Computed values

compound & symmetry & system & theory & result \\
\hline
MnCoPd2 & Pmmm & (110) surface, 6.7 Å film & PET-OMat-S (machine-learned potential) & γ$_{surf}$ 1.5 J/m^2 \\
SnHfGe$_4$Si$_2$O$_{16}$ & Cm & - & DFT (r2SCAN) & average distance from Sn to its 6 nearest neighbors 2.040 angstrom; average distance from Hf to its 6 nearest neighbors 2.037 angstrom \\